First-principles data

According to r²SCAN, hexagonal Sc3PdAl3Ge2 (scandium palladium aluminum germanide) in P-62m, #189 has a ρ of 4.94 g/cm3, an energy above the lowest-energy combination of other phases of -37 meV atom⁻¹, an E_coh of 4.70 eV per atom and a density of states at the Fermi energy of 0.42 per eV per atom.
According to r²SCAN, Hf2TiN2 in C2/m has an E_f of -1.64 eV per atom.
According to r²SCAN, tetragonal InO (indium oxide) in I4/mmm, #139 has a magnetization M of 0.00 μB per atom.
According to r²SCAN, the (113) surface plane of monoclinic intermetallic Li3MgAg6 in P21/m, #11 has a surface energy σ of 0.79 J/m^2.
According to r²SCAN, the (10-11) surface plane of rhombohedral intermetallic Ho2AuZn16 in R3m, #160 has a surface energy σ of 1.25 J/m^2.
At the the study of a defect (r2SCAN+rVV10, against HSE06's band edges) level, the point defect Fe_Zr in 1T-S2Zr shows an energy of formation of the defect with the Fermi energy at the gap centre, in the growth limit that favours it of 1.43 eV.
According to r²SCAN, the (021) surface plane of orthorhombic Zr3TaN2 (zirconium tantalum nitride) in Cmcm, #63 has a surface energy σ of 2.42 J/m^2.
At the r²SCAN level, tetragonal Ba24O40Si7Ti in I-4m2, #119 shows a Debye sound velocity of 2.94 km/s, a max. P-wave velocity V_P over all directions of 5.14 km/s, a min. single-crystal sound speed (all directions) of 2.31 km/s, a polycrystalline acoustic impedance of 27.9 MRayl and an amorphous limit of the lattice thermal conductivity at 300 K from the Cahill model of 0.79 W m⁻¹ K⁻¹.
At the r²SCAN level, triclinic Cr7O32SSr8 in P1, #1 shows a rigidity modulus of 29 GPa and a tensile modulus of 75 GPa.
At the r2SCAN, from the Fermi surface level, Hf2NiAl3 in P63/mmc shows a ⟨ω_p⟩ of 3.18 eV.
According to r2SCAN+rVV10, orthorhombic NaGaCl4 (sodium gallium chloride) in P212121, #19 has an atomic volume of 24.8 Å^3/atom.
At the r2SCAN+rVV10 level, orthorhombic CaThBr6 (calcium thorium bromide) in Pmma, #51 shows a magnetization M of 0.00 μB per atom.